Formula, Theory, Result
"Σ5(210) grain boundary in Cu with S in hole 1 and its roomy atom taken out and its tight atom taken out, in a 2-fold cell", PET-MAD (a learned potential), grain boundary segregation energy per defect -0.582 eV; excess volume 1.09 Å
"Σ13(510) grain boundary in Cu with C in hole 1 and C for its roomy atom, in a 2-fold cell", PET-MAD (a learned potential), grain boundary segregation energy per defect -0.77 eV; grain boundary energy (GBE) 0.551 J m⁻²; excess volume 0.501 Å
Ru(10-12) GB with O_i at site 1, "PET-MAD (a learned potential, grain ang: 18, relaxed ang: 13)", grain boundary segregation energy per defect -1.70 eV; grain boundary energy (GBE) -0.848 J m⁻²; excess volume 0.496 Å
"a Σ5(310) grain boundary in Mo with C in hole 3, in a 2-fold cell", r2SCAN meta-GGA, grain boundary segregation energy per defect -2.54 eV; grain boundary energy (GBE) 0.543 J m⁻²; excess volume 0.351 Å; grain boundary specific resistivity 1.007 fΩ m²